m-HfO₂, pair made of a niobium dopant on a hafnium site and a missing oxygen atom, charge 0, spin 1/2, on the O site with 4 Hf at a mean 2.20 Å, about C1 symmetry, nucleus: Hf with 7 O at 2.04 to 2.26 Å, 3.32 Å from the atom with the most spin | r2SCAN on HSE06 geometries (remark: hardly checked against measurements for such a metal; the isotropic part lacks core polarization) | isotropic hyperfine coupling constant of ¹⁷⁷Hf: 6.78 MHz | ¹⁷⁷Hf anisotropic hyperfine parameter b (A∥ = a + 2b): 0.25 MHz